Calculated properties

Compound, Space group, Case, Theory, Remark, Result
"In-Ga-Zn oxide (amorphous, 2:2:1 metal atomic ratio)", -, "O atom (bonded to 2 In and 2 Ga; 3.57 Å from the defect) at interstitial H (charge +1; as a hydroxyl; nearest metals Ga at 2.4 Å, In at 2.6 Å, In at 2.7 Å, In at 3.0 Å and Ga at 3.3 Å)", HSE06 on r2SCAN geometries, such values missed their lab check; a learned potential made the glass; includes a lasting rearrangement of the glass, electric quadrupole coupling constant C_Q of the O-17 nucleus 3.27 MHz
carbon replacing one tantalum atom 3.7 Å below the nitrogen-terminated (10-11) face of ε-phase TaN, -, structural relaxation displaces carbon from the site, RPBE on rescaled rev-vdW-DF2 geometries, "the same calculation in rev-vdW-DF2 missed its lab check on pure metals; metastable, as a structure with a displaced host atom lies over 1 eV lower", "substitutional incorporation energy (C supplied by gaseous CH4 minus 2 H2, displaced Ta going to crystalline Ta) 8.30 eV"
4H-silicon carbide, P63mc, "cobalt at an interstitial site, 4H host, spin-1 center in the +1 charge state, close to C_3v symmetry", PBEsol on HSE06 geometries, -, total net spin on carbon atoms 0.36 electrons; total net spin on cobalt atoms 1.43 electrons; total net spin on silicon atoms 0.21 electrons
"wurtzite GaN alloyed with Ca and Si at 16.7% and 16.7% of the cation sites, respectively", -, "stress-free, single Ga32Ca8Si8N48 special quasirandom structure, collective polarization reversal through the hexagonal-BN-like intermediate", DFT (r2SCAN), the same calculation in r2SCAN+rVV10 missed its lab check; real films switch at far lower fields, "Ec (intrinsic, max. path slope, forward) 45.9 MV/cm; intrinsic coercive field from the maximum slope of the switching path, backward 49.7 MV/cm"